Calculations on Tl2MnF6 (P-3m1) with DFT-PBEsol yield a D<sub>calc</sub> of 6.869 g/cm^3, an average nearest-neighbour interatomic distance of 2.061 Å, an a of 5.777 Å, a lattice constant c of 4.832 Å and a mean bond length between the Mn site and its 6 nearest neighbours of 1.815 Å. With DFT-r2SCAN, we obtain for Ge4SSeTe2 (R3m) (R3m order with 10% unlike pairs) a D<sub>calc</sub> of 5.450 g/cm^3, an average nearest-neighbour interatomic distance of 2.697 Å, an a of 4.027 Å and a lattice constant c of 85.51 Å.